DFT results

S + Ru system (two neutral atoms in free space), lowest-lying state found, central collision (b = 0), energy in the centre-of-mass frame by scalar-relativistic CCSD(T) (remark: not checked against measurements) → minimum interatomic separation R_min in a collision at 3000 eV 0.3723 Å
an isolated pair of neutral Ti and Mo atoms, lowest electronic state found, head-on collision, by centre-of-mass energy by scalar-relativistic MP2 (remark: not checked against measurements) → minimum interatomic separation R_min in a collision at 100 eV 0.998 Å, minimum interatomic separation R_min in a collision at 300 eV 0.798 Å, minimum interatomic separation R_min in a collision at 1000 eV 0.580 Å, minimum interatomic separation R_min in a collision at 3000 eV 0.3991 Å
Mg + As system (two neutral atoms in free space), lowest-lying state found, central collision (b = 0), energy in the centre-of-mass frame by scalar-relativistic LDA (remark: not checked against measurements) → minimum interatomic separation R_min in a collision at 1 eV 1.869 Å, minimum interatomic separation R_min in a collision at 3 eV 1.733 Å, minimum interatomic separation R_min in a collision at 10 eV 1.491 Å, minimum interatomic separation R_min in a collision at 30 eV 1.191 Å, minimum interatomic separation R_min in a collision at 100 eV 0.898 Å, minimum interatomic separation R_min in a collision at 300 eV 0.682 Å
B + La system (two neutral atoms in free space), lowest-lying state found, central collision (b = 0), energy in the centre-of-mass frame by scalar-relativistic CCSD(T) (remark: not checked against measurements) → minimum interatomic separation R_min in a collision at 1000 eV 0.4147 Å, minimum interatomic separation R_min in a collision at 3000 eV 0.2612 Å